Calculated properties

HSE06+D3(BJ)//r2SCAN+rVV10 gives a single Ta adatom on bare rutile TiO2(110) (unreacted with the surface) (remark: the same calculation in r2SCAN+rVV10 missed its lab check; rests on an intact structure that is metastable against reacting with the surface; the program warned about an electronic state; depends on the slab's thickness) a binding energy against the free atom (positive if bound) of 5.13 eV.